Computed values

* Ir thermal ALD on Ir(111) with IrCl₃ as the precursor and NH₃ as the co-reactant, doses: 10 Pa for 2 s then 100 Pa for 10 s, with 5 s purges: a mean-field microkinetic model on RPBE//rev-vdW-DF2 (worse than guessing on published processes) (remark: this model missed its lab check; no growth of Ir; that may be false, as this functional puts deposition too far uphill) net Ir growth per cycle (100 °C) 0.00 atoms/nm²